Calculated properties

PBEsol gives MnFe$_3$ (#123) (ε$_{biaxial}$ = +1%, strain plane (001)) (remark: doubtful) a lattice constant a of 3.450 Å and a lattice constant c of 3.377 Å.
r2SCAN gives TaVN$_2$ (#174) a lattice constant a of 5.070 Å and a lattice constant c of 5.663 Å.
PBEsol gives Sb substituting for Ge in Cs2GeCS (P-6m2) (1 in 7) a lattice constant a of 3.636 Å, a lattice constant c of 11.88 Å, a mean distance from the doped site to its 3 nearest neighbours of 2.452 Å and a change in volume per atom of 2.953 %.
LDA gives silicon on the aluminum site in ordered In$_{0.5}$Al$_{0.5}$N (#156) (1/9 substitution) a lattice constant a of 3.272 Å, a lattice constant c of 5.444 Å, a mean distance from the doped site to its 4 nearest neighbours of 1.813 Å and a change in volume per atom of -0.050 %.
r2SCAN gives Ge3Si3C2 (P3m1) a lattice constant a of 3.544 Å and a lattice constant c of 11.85 Å.
r2SCAN gives TiVGe$_2$Si$_2$ (#22) a lattice constant a of 4.790 Å, a lattice constant b of 8.298 Å, a lattice constant c of 8.547 Å, a density of 5.871 g/cm³, a mean distance to the nearest neighbour of 2.536 Å and a mean distance from V to its 10 nearest neighbours of 2.682 Å.
r2SCAN gives Zn substituting for Al in AlBNSb (R3m) (25% Zn) a lattice constant a of 3.409 Å, a lattice constant c of 17.46 Å, a mean distance from the doped site to its 3 nearest neighbours of 2.163 Å and a change in volume per atom of 0.721 %.
LDA gives Hg$_2$AsI (#160) a lattice constant a of 4.454 Å, a lattice constant c of 22.39 Å, a density of 7.812 g/cm³, a mean distance to the nearest neighbour of 2.650 Å and a shortest distance between two atoms of 2.515 Å.
PBE+D3(BJ) predicts that germanium on the antimony site in BiSbSe$_3$ (#160) (1/7 substitution) has a lattice constant a of 4.056 Å, a lattice constant c of 28.47 Å, a mean distance from the doped site to its 6 nearest neighbours of 2.814 Å and a change in volume per atom of -1.142 %.
PBEsol predicts that indium on the silicon site in 2H-SiC (-0.75% (0001) epitaxial strain, dopant fraction 1/18) has a lattice constant a of 3.052 Å, a lattice constant c of 5.143 Å, a mean distance from the doped site to its 4 nearest neighbours of 2.116 Å and a change in volume per atom of 1.421 %.
LDA gives lead on the gallium site (3-fold site) in Ga$_2$Al$_2$N$_3$As (#8) (x_Pb = 25%) a lattice constant a of 12.64 Å, a lattice constant b of 3.291 Å, a lattice constant c of 5.828 Å, a mean distance from the doped site to its 3 nearest neighbours of 2.351 Å and a change in volume per atom of 5.253 %.
PBE gives antimony on the germanium site in Sn$_2$CGe (#115) (1/8 substitution) a lattice constant a of 3.993 Å, a lattice constant c of 5.775 Å, a mean distance from the doped site to its 4 nearest neighbours of 2.785 Å and a change in volume per atom of 1.924 %.
PBEsol gives Sb substituting for Si in SrSi2 (P-3m1) (1 in 18) a lattice constant a of 4.001 Å, a lattice constant c of 5.041 Å, a mean distance from the doped site to its 3 nearest neighbours of 2.653 Å and a change in volume per atom of 2.389 %.
PBE predicts that ordered CoGe$_{0.5}$Si$_{0.5}$ (#4) has a lattice constant a of 4.535 Å, a lattice constant b of 4.537 Å, a lattice constant c of 4.550 Å, a density of 7.752 g/cm³, a mean distance to the nearest neighbour of 2.345 Å and a β of the conventional cell of 90.61 °.
PBEsol gives strontium on the barium site (10-fold site) in Ba$_7$Ga$_4$As$_9$ (#59) (1/14 substitution) a lattice constant a of 10.11 Å, a lattice constant b of 16.86 Å, a lattice constant c of 6.694 Å, a mean distance from the doped site to its 10 nearest neighbours of 3.220 Å and a change in volume per atom of -0.735 %.
r2SCAN gives yttrium on the strontium site in SrAl$_4$ (#139) (1/5 substitution) a lattice constant a of 4.414 Å, a lattice constant c of 11.13 Å, a mean distance from the doped site to its 16 nearest neighbours of 3.444 Å and a change in volume per atom of -2.182 %.
PBE predicts that oxygen on the nitrogen site (site 3 of 3) in ordered Ta$_{0.4}$Nb$_{0.6}$N (#187) (x_O = 20%) has a lattice constant a of 2.950 Å, a lattice constant c of 14.64 Å, a mean distance from the doped site to its 6 nearest neighbours of 2.302 Å and a change in volume per atom of 0.879 %.
PBEsol predicts that LiAg$_2$Br$_3$ (#65) has a lattice constant a of 5.633 Å, a lattice constant b of 16.92 Å, a lattice constant c of 5.635 Å, a density of 5.720 g/cm³, a mean distance to the nearest neighbour of 2.793 Å and a shortest distance between two atoms of 2.759 Å.
PBE predicts that PdCu$_5$ (#12) has a lattice constant a of 13.31 Å, a lattice constant b of 2.672 Å, a lattice constant c of 4.457 Å, a density of 9.349 g/cm³, a mean distance to the nearest neighbour of 2.554 Å and a β of the conventional cell of 108.2 °.
PBE predicts that a two-dimensional crystal of TaSe$_2$ has a lattice constant a of 3.502 Å and a height between the outermost atoms of 3.302 Å.
r2SCAN predicts that tin on the aluminum site in cubic Laves phase YAl$_2$ (1/16 substitution) has a lattice constant a of 7.886 Å, a mean distance from the doped site to its 6 nearest neighbours of 2.881 Å and a change in volume per atom of 1.348 %.
PBE predicts that ordered Ge$_{0.4}$Si$_{0.6}$ (#12) has a lattice constant a of 6.837 Å, a lattice constant b of 3.947 Å and a lattice constant c of 16.29 Å.
PBEsol predicts that ZnAl2O4 (Cmcm) has a lattice constant a of 2.785 Å, a lattice constant b of 9.205 Å and a lattice constant c of 9.493 Å.
PBE+D3(BJ) predicts that Cl substituting for Se (site 1 of 4) in HfSSe (P3m1) (8.33% Cl) has a lattice constant a of 3.649 Å, a lattice constant c of 23.70 Å, a mean distance from the doped site to its 3 nearest neighbours of 2.685 Å and a change in volume per atom of -0.698 %.